{"compound": "TiIrSi", "space_group": "Pnma, #62", "method": "r²SCAN", "root mean square displacement (RMSD) of Si along the crystallographic a axis at 298 K [Å]": 0.067, "square root of the b-axis mean-square displacement of Si at 298 K [Å]": 0.063, "298 K rms displacement ⟨u_c²⟩^(1/2) of silicon atoms [Å]": 0.068}
{"compound": "MnI2", "space_group": "P-3m1", "method": "r2SCAN+U+rVV10", "298 K rms displacement ⟨u_c²⟩^(1/2) of manganese atoms [Å]": 0.166, "square root of the mean-square displacement (MSD) of Mn along an axis normal to c at 298 K [Å]": 0.130, "298 K rms displacement ⟨u_c²⟩^(1/2) of iodine atoms [Å]": 0.139, "square root of the mean-square displacement (MSD) of I along an axis normal to c at 298 K [Å]": 0.127}
{"compound": "RbAuCl4", "space_group": "C2/c, #15", "method": "r2SCAN+rVV10", "root mean square displacement (RMSD) of Cl along the crystallographic a axis at 298 K [Å]": 0.188, "square root of the b-axis mean-square displacement of Cl at 298 K [Å]": 0.176, "298 K rms displacement ⟨u_c²⟩^(1/2) of chlorine atoms [Å]": 0.181}
{"compound": "Sc3O2F5", "space_group": "Pnma, #62", "method": "r²SCAN", "root mean square displacement (RMSD) of Sc along the crystallographic a axis at 298 K [Å]": 0.061, "square root of the b-axis mean-square displacement of Sc at 298 K [Å]": 0.072, "298 K rms displacement ⟨u_c²⟩^(1/2) of scandium atoms [Å]": 0.063, "root mean square displacement (RMSD) of O along the crystallographic a axis at 298 K [Å]": 0.065, "square root of the b-axis mean-square displacement of O at 298 K [Å]": 0.073, "298 K rms displacement ⟨u_c²⟩^(1/2) of oxygen atoms [Å]": 0.072}
{"compound": "Ba2CrS3", "space_group": "Pnma, #62", "method": "r2SCAN+rVV10", "root mean square displacement (RMSD) of S along the crystallographic a axis at 298 K [Å]": 0.113, "square root of the b-axis mean-square displacement of S at 298 K [Å]": 0.102, "298 K rms displacement ⟨u_c²⟩^(1/2) of sulfur atoms [Å]": 0.108}
{"compound": "Ca2ZnMoO6", "space_group": "P21/c", "method": "r²SCAN", "root mean square displacement (RMSD) of Mo along the crystallographic a axis at 298 K [Å]": 0.063, "square root of the b-axis mean-square displacement of Mo at 298 K [Å]": 0.061, "298 K rms displacement ⟨u_c²⟩^(1/2) of molybdenum atoms [Å]": 0.061, "root mean square displacement (RMSD) of O along the crystallographic a axis at 298 K [Å]": 0.085, "square root of the b-axis mean-square displacement of O at 298 K [Å]": 0.084, "298 K rms displacement ⟨u_c²⟩^(1/2) of oxygen atoms [Å]": 0.085}
{"compound": "BiFeO3", "space_group": "C2/c, #15", "method": "r2SCAN+U", "root mean square displacement (RMSD) of O along the crystallographic a axis at 298 K [Å]": 0.098, "square root of the b-axis mean-square displacement of O at 298 K [Å]": 0.095, "298 K rms displacement ⟨u_c²⟩^(1/2) of oxygen atoms [Å]": 0.093}
{"compound": "chalcopyrite NaPN2", "space_group": "I-42d", "method": "r²SCAN", "298 K rms displacement ⟨u_c²⟩^(1/2) of sodium atoms [Å]": 0.136, "square root of the mean-square displacement (MSD) of Na along an axis normal to c at 298 K [Å]": 0.086, "298 K rms displacement ⟨u_c²⟩^(1/2) of phosphorus atoms [Å]": 0.055, "square root of the mean-square displacement (MSD) of P along an axis normal to c at 298 K [Å]": 0.053, "298 K rms displacement ⟨u_c²⟩^(1/2) of nitrogen atoms [Å]": 0.080, "square root of the mean-square displacement (MSD) of N along an axis normal to c at 298 K [Å]": 0.067}
{"compound": "CuMgAs2O7", "space_group": "P21/c, #14", "method": "r²SCAN", "root mean square displacement (RMSD) of As along the crystallographic a axis at 298 K [Å]": 0.064, "square root of the b-axis mean-square displacement of As at 298 K [Å]": 0.068, "298 K rms displacement ⟨u_c²⟩^(1/2) of arsenic atoms [Å]": 0.071, "root mean square displacement (RMSD) of O along the crystallographic a axis at 298 K [Å]": 0.097, "square root of the b-axis mean-square displacement of O at 298 K [Å]": 0.092, "298 K rms displacement ⟨u_c²⟩^(1/2) of oxygen atoms [Å]": 0.114}
{"compound": "FeGaF6", "space_group": "R-3, #148", "method": "r2SCAN+U", "298 K rms displacement ⟨u_c²⟩^(1/2) of iron atoms [Å]": 0.070, "square root of the mean-square displacement (MSD) of Fe along an axis normal to c at 298 K [Å]": 0.074, "298 K rms displacement ⟨u_c²⟩^(1/2) of gallium atoms [Å]": 0.070, "square root of the mean-square displacement (MSD) of Ga along an axis normal to c at 298 K [Å]": 0.074, "298 K rms displacement ⟨u_c²⟩^(1/2) of fluorine atoms [Å]": 0.104, "square root of the mean-square displacement (MSD) of F along an axis normal to c at 298 K [Å]": 0.101}
{"compound": "CaMg6NiO8", "space_group": "P4/mmm, #123", "method": "r2SCAN+U", "298 K rms displacement ⟨u_c²⟩^(1/2) of oxygen atoms [Å]": 0.068, "square root of the mean-square displacement (MSD) of O along an axis normal to c at 298 K [Å]": 0.069}
{"compound": "Ca3P2", "space_group": "C2/m", "method": "r2SCAN+rVV10", "root mean square displacement (RMSD) of Ca along the crystallographic a axis at 298 K [Å]": 0.115, "square root of the b-axis mean-square displacement of Ca at 298 K [Å]": 0.106, "298 K rms displacement ⟨u_c²⟩^(1/2) of calcium atoms [Å]": 0.107, "root mean square displacement (RMSD) of P along the crystallographic a axis at 298 K [Å]": 0.115, "square root of the b-axis mean-square displacement of P at 298 K [Å]": 0.097, "298 K rms displacement ⟨u_c²⟩^(1/2) of phosphorus atoms [Å]": 0.106}
{"compound": "Ca3Se2S", "space_group": "Immm, #71", "method": "r2SCAN+rVV10", "root mean square displacement (RMSD) of S along the crystallographic a axis at 298 K [Å]": 0.088, "square root of the b-axis mean-square displacement of S at 298 K [Å]": 0.093, "298 K rms displacement ⟨u_c²⟩^(1/2) of sulfur atoms [Å]": 0.089}
{"compound": "YMg2Cr3S8", "space_group": "R-3m, #166", "method": "r²SCAN", "298 K rms displacement ⟨u_c²⟩^(1/2) of sulfur atoms [Å]": 0.090, "square root of the mean-square displacement (MSD) of S along an axis normal to c at 298 K [Å]": 0.087}
{"compound": "Sr5CaSe6", "space_group": "C2/m, #12", "method": "r2SCAN+rVV10", "root mean square displacement (RMSD) of Se along the crystallographic a axis at 298 K [Å]": 0.096, "square root of the b-axis mean-square displacement of Se at 298 K [Å]": 0.095, "298 K rms displacement ⟨u_c²⟩^(1/2) of selenium atoms [Å]": 0.096}
{"compound": "YCrSeO6", "space_group": "P-31c", "method": "r2SCAN+U", "298 K rms displacement ⟨u_c²⟩^(1/2) of oxygen atoms [Å]": 0.078, "square root of the mean-square displacement (MSD) of O along an axis normal to c at 298 K [Å]": 0.073}
{"compound": "Sr3GaP3", "space_group": "Cmce", "method": "r2SCAN+rVV10", "root mean square displacement (RMSD) of Sr along the crystallographic a axis at 298 K [Å]": 0.103, "square root of the b-axis mean-square displacement of Sr at 298 K [Å]": 0.103, "298 K rms displacement ⟨u_c²⟩^(1/2) of strontium atoms [Å]": 0.098, "root mean square displacement (RMSD) of Ga along the crystallographic a axis at 298 K [Å]": 0.089, "square root of the b-axis mean-square displacement of Ga at 298 K [Å]": 0.089, "298 K rms displacement ⟨u_c²⟩^(1/2) of gallium atoms [Å]": 0.092}
{"compound": "Bi12FeO20", "space_group": "I222", "method": "r2SCAN+U", "root mean square displacement (RMSD) of Bi along the crystallographic a axis at 298 K [Å]": 0.100, "square root of the b-axis mean-square displacement of Bi at 298 K [Å]": 0.100, "298 K rms displacement ⟨u_c²⟩^(1/2) of bismuth atoms [Å]": 0.099, "root mean square displacement (RMSD) of Fe along the crystallographic a axis at 298 K [Å]": 0.095, "square root of the b-axis mean-square displacement of Fe at 298 K [Å]": 0.088, "298 K rms displacement ⟨u_c²⟩^(1/2) of iron atoms [Å]": 0.085}
{"compound": "HgBeTe2", "space_group": "I-42d, #122", "method": "r2SCAN+rVV10", "298 K rms displacement ⟨u_c²⟩^(1/2) of mercury atoms [Å]": 0.161, "square root of the mean-square displacement (MSD) of Hg along an axis normal to c at 298 K [Å]": 0.143, "298 K rms displacement ⟨u_c²⟩^(1/2) of beryllium atoms [Å]": 0.115, "square root of the mean-square displacement (MSD) of Be along an axis normal to c at 298 K [Å]": 0.116, "298 K rms displacement ⟨u_c²⟩^(1/2) of tellurium atoms [Å]": 0.109, "square root of the mean-square displacement (MSD) of Te along an axis normal to c at 298 K [Å]": 0.105}
{"compound": "NiRhBO5", "space_group": "P-1, #2", "method": "r2SCAN+U", "root mean square displacement (RMSD) of B along the crystallographic a axis at 298 K [Å]": 0.062, "square root of the b-axis mean-square displacement of B at 298 K [Å]": 0.063, "298 K rms displacement ⟨u_c²⟩^(1/2) of boron atoms [Å]": 0.069, "root mean square displacement (RMSD) of O along the crystallographic a axis at 298 K [Å]": 0.066, "square root of the b-axis mean-square displacement of O at 298 K [Å]": 0.071, "298 K rms displacement ⟨u_c²⟩^(1/2) of oxygen atoms [Å]": 0.073}
{"compound": "LaGa2Al2", "space_group": "I4/mmm, #139", "method": "r²SCAN", "298 K rms displacement ⟨u_c²⟩^(1/2) of lanthanum atoms [Å]": 0.089, "square root of the mean-square displacement (MSD) of La along an axis normal to c at 298 K [Å]": 0.084, "298 K rms displacement ⟨u_c²⟩^(1/2) of gallium atoms [Å]": 0.095, "square root of the mean-square displacement (MSD) of Ga along an axis normal to c at 298 K [Å]": 0.092, "298 K rms displacement ⟨u_c²⟩^(1/2) of aluminum atoms [Å]": 0.095, "square root of the mean-square displacement (MSD) of Al along an axis normal to c at 298 K [Å]": 0.099}
{"compound": "wurtzstannite Cu2ZnSnS4", "method": "r²SCAN", "root mean square displacement (RMSD) of Sn along the crystallographic a axis at 298 K [Å]": 0.092, "square root of the b-axis mean-square displacement of Sn at 298 K [Å]": 0.093, "298 K rms displacement ⟨u_c²⟩^(1/2) of tin atoms [Å]": 0.089, "root mean square displacement (RMSD) of S along the crystallographic a axis at 298 K [Å]": 0.097, "square root of the b-axis mean-square displacement of S at 298 K [Å]": 0.095, "298 K rms displacement ⟨u_c²⟩^(1/2) of sulfur atoms [Å]": 0.093}
{"compound": "clinopyroxene NaCrGe2O6", "method": "r2SCAN+U", "root mean square displacement (RMSD) of Ge along the crystallographic a axis at 298 K [Å]": 0.062, "square root of the b-axis mean-square displacement of Ge at 298 K [Å]": 0.067, "298 K rms displacement ⟨u_c²⟩^(1/2) of germanium atoms [Å]": 0.067, "root mean square displacement (RMSD) of O along the crystallographic a axis at 298 K [Å]": 0.081, "square root of the b-axis mean-square displacement of O at 298 K [Å]": 0.091, "298 K rms displacement ⟨u_c²⟩^(1/2) of oxygen atoms [Å]": 0.087}
{"compound": "CsPt2Se3", "space_group": "R-3m, #166", "method": "r2SCAN+rVV10", "298 K rms displacement ⟨u_c²⟩^(1/2) of cesium atoms [Å]": 0.138, "square root of the mean-square displacement (MSD) of Cs along an axis normal to c at 298 K [Å]": 0.170, "298 K rms displacement ⟨u_c²⟩^(1/2) of platinum atoms [Å]": 0.140, "square root of the mean-square displacement (MSD) of Pt along an axis normal to c at 298 K [Å]": 0.087, "298 K rms displacement ⟨u_c²⟩^(1/2) of selenium atoms [Å]": 0.142, "square root of the mean-square displacement (MSD) of Se along an axis normal to c at 298 K [Å]": 0.101}